Calculations on tetragonal BaZnSb$_{2}$ (space group P4/nmm) (+0.8% biaxial strain in the (001) plane) with PET-OMAD-S (machine-learned potential) yield a volume of 29.3 Å³ per atom.

Calculations on AuSi2 (space group I4/mmm) with r2SCAN meta-GGA yield a volume of 17.2 Å³ per atom.